| compound | symmetry | case | functional | net spin moment of the cell [μB] | largest spin moment on one atom [μB] |
|---|---|---|---|---|---|
| Nb$_{2}$O$_{5}$ | P$\bar{1}$, #2 | cobalt atom occupying a niobium lattice site, 1 in every 8 substituted | SOGGA | 4 | 2.128 |